Ir3 P1 Y1 (space group I4mm) / DFT-r2SCAN / calculated band gap with spin-orbit coupling 0.00 eV